DFT results

When outward diffusion of O at the ferromagnetic Co(0001) surface (O coverage 2.1 nm⁻², lowest-energy subsurface site (depth ≤ 2.15 Å) → lowest-energy adsorption site) is calculated with rev-vdW-DF2 + harmonic transition-state theory, the log₁₀(k/s⁻¹) at 200 °C is 12.5, the log₁₀(k/s⁻¹) at 300 °C is 12.5 and the log₁₀(k/s⁻¹) at 400 °C is 12.6.
We ran r2SCAN-D4//ωB97X-D3(BJ) on gaseous Mo(OMe)3 (name: trimethoxomolybdenum) (remark: not checked against measurements; a ground state's spin is unsure) and found that its IP_ad is 6.47 eV.
We ran ωB97M-V//ωB97X-D3(BJ) on gaseous GeMe3(tBu) (name: (tert-butyl)trimethylgermane) (remark: not checked against measurements) and found that its vertical ionization energy is 8.98 eV and its IP_ad is 7.97 eV.
When Cl on C's site next to interstitial H in 4H-SiC [P63mc] (in its lowest form at each charge) is calculated with DD-r2SCAN (remark: its two charges lie on unlike sites or axes; not checked against measurements), the (+/0) thermodynamic transition level above the valence band edge is 2.73 eV, the pressure derivative of the (+1/0) level position above the valence-band maximum is 4 meV/GPa and the pressure coefficient of the (+1/0) transition level relative to the conduction band, as depth below the CBM is -1 meV/GPa.
We ran ωB97X-D3(BJ) on the activated complex in the gas-phase abstraction reaction of IrH(CO)4 with atomic hydrogen that yields Ir(CO)4 and H2 (doublet pathway) and found that its magnitude of the imaginary wavenumber is 517 cm^-1, its Σq_Hirshfeld (atoms of reactant 1) is -0.01 e and its sum of atomic spin populations over the first reactant is 0.17.
We ran scalar-relativistic MP2 on the isolated neutral Cu–Sr diatomic system (lowest state found, E(AB) − E(A) − E(B)) (remark: not checked against measurements) and found that its interatomic potential energy U(r) at r = 0.35 Å is 4829.5 eV, its interatomic potential energy U(r) at r = 0.4 Å is 3371.3 eV, its interatomic potential energy U(r) at r = 0.45 Å is 2414.5 eV, its interatomic potential energy U(r) at r = 0.5 Å is 1760.3 eV, its interatomic potential energy U(r) at r = 0.6 Å is 999.7 eV and its interatomic potential energy U(r) at r = 0.7 Å is 553.7 eV.
When the reaction MoO2Cl2 → MoOCl2* + O* (dissociative adsorption) on bare Ru(0001) (1.01 nm² cell) is calculated with r2SCAN+rVV10 (remark: other bonds change too), the ΔE_ZPE of the product state, referenced to the separated reactants is 0.01 eV.
We ran r²SCAN on the fcc Cu(111) / Y-terminated CrB-type YSi(010) junction (lowest layer listed first, 6 and 2 surface cells matched, strain within 1.1%, close-packed rows parallel) (remark: an idealized interface) and found that its interfacial layer separation between the bottom Cu and the top YSi is 1.44 angstrom, its shortest Cu–Si bond across the interface of lower Cu and upper YSi is 2.29 angstrom and its shortest Cu–Y bond across the interface of lower Cu and upper YSi is 2.74 angstrom.
We ran RPBE ΔSCF on r2SCAN+rVV10 geometries on a C atom (in C5H5Ru; bonded to H, 2 C and Ru; one of 5 alike) of the adsorbed product of the step RuCp2 → Ru(C5H5)* + C5H5* on clean Rh(111) (surface coverage 1.01 nm⁻²) (remark: not checked against measurements; the product may have lower forms) and found that its work-function-corrected C 1s BE shift (adsorbate-free surface Φ added) relative to C bonded to H, 2 C and Ru in gas-phase Ru(C5H5)2 is -0.54 eV.
When MoO on the (110) surface of molybdenum precovered with 7.1 carbon atoms per nm² (1.12 nm² of surface per periodic cell) is calculated with RPBE//rev-vdW-DF2 (remark: the same calculation in rev-vdW-DF2 missed its lab check on clean surfaces; the surface itself rearranges; the layer rearranges into a higher form than its reference, and a lower one may exist; the layer has a lower arrangement that the search missed; the search may have missed a lower arrangement of the layer; may include a further rebuilding of the surface), the formation energy relative to Mo(s), H2O(g) and H2(g) is -1.75 eV and the ΔE_ads relative to the clean surface (positive = weaker adsorption) is -1.87 eV.
We ran RPBE on rescaled rev-vdW-DF2 geometries on Si-terminated NbSi2(10-12) with one Si atom in the surface plane replaced by Cl (Cl displaced from the lattice site after relaxation) (remark: the same calculation in rev-vdW-DF2 missed its lab check on pure metals) and found that its substitution energy of Cl for Si (Cl referenced to gas-phase HCl minus ½ H2, Si to solid Si) is -0.58 eV and its E_segr from a like site at 4.1 Å depth to this site (negative if exothermic) is -4.02 eV.
When the etch step (*Ge)(*GeF)(*Si)SiF + HF(g) → (*GeF)(*Si)SiF2 + *GeH (HF breaking the Si-Ge back bond) on dimerized Si0.5Ge0.5(100)-(2×1) with all dimer atoms singly capped by fluorine (reactant geometry at Si: r(Si–F) = 1.59, r(Si–Si) = 2.35, r(Si–Ge) = 2.39 and 2.47 Å, scissile bond 2.39 Å, A_cell = 1.22 nm²) is calculated with transition-state theory on rev-vdW-DF2//r2SCAN+rVV10 (remark: r2SCAN+rVV10 missed its lab check on barriers; one random arrangement of the alloy), the common logarithm of the rate in s⁻¹ per empty site for crossing the barrier from the gas at 1 Torr and 25 °C is -12.9, the common logarithm of the rate in s⁻¹ per empty site for crossing the barrier from the gas at 1 Torr and 250 °C is -6.1, the common logarithm of the rate in s⁻¹ per empty site for crossing the barrier from the gas at 1 Torr and 600 °C is -2.3, the log10 of the elementary-step rate constant in s⁻¹ from the adsorbed state at T = 25 °C is -10.9, the log10 of the elementary-step rate constant in s⁻¹ from the adsorbed state at T = 250 °C is -0.9 and the log10 of the elementary-step rate constant in s⁻¹ from the adsorbed state at T = 600 °C is 4.5.
When MoCl2(ads) → MoCl(ads) + Cl(ads) on Si-terminated tetragonal MoSi2(112) is calculated with harmonic transition-state theory on r2SCAN+rVV10//rev-vdW-DF2 (remark: the same calculation in rev-vdW-DF2 missed its lab check on barriers), the log10 of the forward rate constant in s⁻¹ at 200 °C is 3.9, the log10 of the forward rate constant in s⁻¹ at 300 °C is 5.4, the log10 of the forward rate constant in s⁻¹ at 400 °C is 6.5 and the log10(k_rev/s⁻¹) at 300 °C, per site at unit coverages is 3.5.
When polar orthorhombic (Pca21) HfO2 with Ba on 3.12% of the cation sites and compensating vacancies on 1.56% of the O sites ((001) film at -2% biaxial strain, one quasi-random Hf31BaO63 cell) is calculated with LDA (remark: not checked against measurements), the a is 5.098 angstrom, the lattice constant b is 4.879 angstrom and the unit-cell edge c is 5.095 angstrom.
When a Si monovacancy near the interface between HfO2 and Si(001) (HfO2/Si(001) interface 1 at the upper face of the Si, 3.1 Å deep in Si, site with Si coordination number 4) is calculated with HSE06 (remark: one site in one model; the carrier is trapped on other atoms nearby), the net spin moment, q = +1 is 1 μ_B, the nearest Si–Si spacing across the vacancy for q = +1 is 2.42 angstrom and the Hirshfeld spin population of the most spin-polarized atom, Si, charge state +1 is 0.47 μ_B.
When La2PBr2 [P-3m1, no. 164] (at the r2SCAN equilibrium geometry) is calculated with r2SCAN + Boltzmann transport with a constant mean free path (remark: not checked against measurements; without dispersion, so weakly bound layers or chains may lie too far apart), the orbital contribution to the transverse MR ratio (3-axis avg., B·λ = 100 T·nm) is 0.43 %, the orbital contribution to the transverse MR ratio (3-axis avg., B·λ = 1000 T·nm) is 30 %, the ordinary (orbital) longitudinal magnetoresistance averaged over three axes at a field–mean-free-path product of 100 T nm is 0.15 % and the ordinary (orbital) longitudinal magnetoresistance averaged over three axes at a field–mean-free-path product of 1000 T nm is 12 %.
When a shorted capacitor of wurtzite AlN (0001) between Al-ended NiAl(001) electrodes (8 cation planes thick, CsCl-type NiAl strained to fit the film, abrupt single-domain model) is calculated with PBEsol with a finer k-mesh on r2SCAN+rVV10 geometries (remark: the same calculation in HSE06 missed its lab check; the electrode is strained by up to 6.0%), the φ_Bn at the interface where P points from the electrode into the film is 1.51 eV, the electron Schottky barrier height with polarization pointing toward the interface is 2.36 eV, the hole SBH at the interface on the tail side of the polarization vector is 2.74 eV and the hole barrier height for polarization directed toward the interface is 1.89 eV.
We ran CCSD(T)//ωB97X-D3(BJ) on gaseous GaI (name: gallium monoiodide) (remark: not checked against measurements) and found that its EA_ad is 0.50 eV.
When the reaction Ru(tmm)(CO)3 → Ru(tmm)(CO)2* + CO (Ru(tmm)(CO)3 = tricarbonyl(trimethylenemethane)ruthenium) at a full inhibitor layer of aniline (bound by aniline + OH* → C6H6N* + H2O; 4.2 per nm²) on amorphous HfO2 with 6.7 OH per nm² (1.19 nm² cell, gas at 10 Pa) is calculated with transition-state theory on r2SCAN+rVV10 (remark: not checked against measurements; a surface atom is drawn up, over an unknown barrier; from a constrained structure, not a true saddle; one patch of a glass that a learned potential made; with estimated vibrations), the k_B T² d ln k/dT for the reaction from the adsorbed state at 250 °C is 3.48 eV, the log10 of the prefactor of the reaction from the adsorbed state in s⁻¹ at 250 °C is 13.2, the log10 of the rate constant from the adsorbed state in s⁻¹ at 250 °C is -20.4 and the log10 γ (γ = reaction probability per collision) at 250 °C is -34.3.
We ran scalar-relativistic CCSD(T) on the isolated neutral S–Lu diatomic system (lowest state found, E(AB) − E(A) − E(B)) (remark: not checked against measurements) and found that its interatomic potential energy U(r) at r = 2 Å is -4.141 eV.
We ran RPBE//r2SCAN+rVV10 on the etch step (*Ge)2(*GeH)GeH + HF(g) + HF(g) → (*Ge)2(*GeH)GeF + HF(g) + H2(g) (HF replacing H, with a second HF as the proton's relay) on (2×1)-reconstructed Ge(100) surface with each dimer atom capped by a single H (computational cell spanning 1.28 nm² in the surface plane) (remark: not checked against measurements) and found that its simultaneous adsorption energy of both reactant molecules (below zero when bound) is -0.07 eV, its energy of the separated products relative to the separated reactants is -0.33 eV, its relative energy of the adsorbed product state (separated reactants = 0) is -0.51 eV and its ΔE for desorbing both volatile reaction products is 0.18 eV.
When CH3CH(CH3)NC(CH3)NC(CH2)CH3(ads) → CH3CH(CH3)NC(CH3)NC(CH)CH3(ads) + H(ads) on CoSi(100) with mixed Co/Si termination is calculated with harmonic transition-state theory on optB88-vdW//rev-vdW-DF2 (remark: the same calculation in rev-vdW-DF2 missed its lab check on barriers), the log10 of the forward rate constant in s⁻¹ at 200 °C is 1.2, the log10 of the forward rate constant in s⁻¹ at 300 °C is 3.4, the log10 of the forward rate constant in s⁻¹ at 400 °C is 4.9 and the log10(k_rev/s⁻¹) at 300 °C, per site at unit coverages is 13.0.
We ran rev-vdW-DF2 on the band of the rock of CH3 bonded to Si (the 3rd highest in wavenumber of 4 such; one mode per cell) at the reacting site after the step O-H* + SiMe3Cl → O-SiMe2Cl* + CH4 on α-cristobalite SiO2(101) surface with 4.9 single silanol groups per nm² (cell covering 1.6 square nanometres) (remark: such values missed their lab check in r2SCAN+rVV10; the product may have lower forms) and found that its ω_harm is 736 cm^-1.
When H abstraction from AlH(N(CH3)3)* by the Pt(111) surface giving Al(N(CH3)3)* + H* is calculated with r2SCAN+rVV10//rev-vdW-DF2 (remark: this method puts whole depositions too far uphill; a pose with a barely broken bond is lower), the reaction energy at infinite separation of the adsorbed species is -0.97 eV.
When the initial uptake of MoOF4 with no inhibitor on Cu2O(100) representing native copper oxide (bridging OH density 5.6 nm⁻²) versus a-SiO2 (OH density 4.1 nm⁻²) (precursor gas at 10 Pa) is calculated with transition-state theory on r2SCAN+rVV10 (no better than guessing on published processes) (remark: this method missed its lab check on sticking probabilities; first steps on ideal surfaces, not a film's selectivity; one patch of a glass that a learned potential made; the slab has a lower form; this approach missed its lab check on selectivity), the decades of uptake selectivity, oxidised Cu over SiO2, at 250 °C is 0.0, the decades of uptake selectivity, oxidised Cu over SiO2, at 400 °C is 0.5 and the decades of uptake selectivity, oxidised Cu over SiO2, at 550 °C is 1.1.
We ran HSE06 on r2SCAN geometries on an O atom (bonded to 3 In and 1 Zn; 3.42 Å from the defect) at interstitial H (charge +1; as a hydroxyl; nearest metals Zn at 2.4 Å, Zn at 2.6 Å, In at 2.6 Å, In at 2.8 Å and In at 3.0 Å) in amorphous In-Zn-O with In:Zn = 1:1 (remark: such values missed their lab check; a learned potential made the glass; the sign means little, as η is near 1) and found that its ¹⁷O quadrupolar coupling constant C_Q is -2.28 MHz.
We ran PBEsol on the band of the O-H stretch of weakly hydrogen-bonded OH bonded to Al (the lower in wavenumber of 2 such; 5 modes per cell) on AlN(0001), with OH on three in four of the top Al atoms and H2O on the rest (1.0 nm² cell) (remark: not checked against measurements; the slab has an unscreened polarization field; rough, from few k-points) and found that its I_IR per cell (in-plane, x + y) is 1200 km/mol.
We ran r2SCAN+rVV10 on the reaction Cl(g) → Cl(surface) on Al(100) slab, initially bare, with Cl surface coverage of 6.3 atoms per square nanometre (simulation cell with a 1.27 nm² cross-section parallel to the surface) (remark: this method missed its lab check; a rebuilt layer, which a real surface needn't reach) and found that its cumulative average reaction energy up to this coverage, starting from zero is -3.70 eV.
We ran rev-vdW-DF2 on *NiI2 → *NiI + *I on NiSi2(111) (Si-terminated) (remark: this method missed its lab check) and found that its E_a from the adsorbed reactant is 0.22 eV.
We ran HSE06 ΔSCF on r2SCAN geometries on an O atom (neighbours Zn at 1.92 Å (which has 4 O), Zn at 2.08 Å (4 O), In at 2.16 Å (5 O), In at 2.28 Å (5 O); 3.24 Å from the defect) at an O vacancy (charge +2; the missing O was bonded to 1 In, 1 Ga and 1 Zn; nearest metals In at 2.6 Å, Zn at 2.7 Å, Zn at 2.8 Å, Ga at 2.9 Å and In at 3.1 Å) in a-InGaZnO4 (cooling rate 270 K/ps) (remark: not checked against measurements; a learned potential made the glass; includes a lasting rearrangement of the glass; without the cell's charged background, about 0.2 eV higher per unit of positive charge) and found that its O 1s core-level binding energy shift relative to the O average in the defect-free film is 0.21 eV.
We ran PBE0-D3(BJ) on the gas-phase reaction TiH2 → TiH + H (remark: not checked against measurements) and found that its bond dissociation enthalpy at 298 K is 250.0 kJ/mol and its entropy of reaction, ΔS_rxn (T = 298 K, P = 1 bar) is 100 J/(mol K).
When a Ga atom (bonded to 5 O; 2.72 Å from the defect) at an O vacancy (charge 0; the missing O was bonded to 1 Ga and 3 Zn; nearest metals Zn at 1.5 Å, Zn at 1.6 Å, Zn at 1.6 Å, Ga at 2.7 Å and In at 3.5 Å) in amorphous oxide with a metal composition of In:Ga:Zn = 1:2:1 is calculated with r²SCAN (remark: such values missed their lab check; a learned potential made the glass), the C_Q(⁷¹Ga) is 25.2 MHz and the asymmetry η_Q of the quadrupole coupling tensor is 0.74.